{"compound": "copper (110) (clean starting surface, added nitrogen coverage 8.4 nm⁻²)", "system": "recoil ejection of N from the surface, kick along the outward normal to the N atom, which has 4 N-Cu bonds to the surface and is outermost, 0.72 nm² cell at 0 K, one trajectory after a recoil of 6.308 eV", "method": "r2SCAN molecular dynamics", "displacement of N along the outward surface normal after 81.39 fs [angstrom]": 3.56}